First-principles data

DFT (r2SCAN) gives Ti2HfN(010) in Cmmm (terminated by Ti over HfN) a perpendicular relaxation of the outermost titanium atoms away from the slab's central plane of -0.04 Å.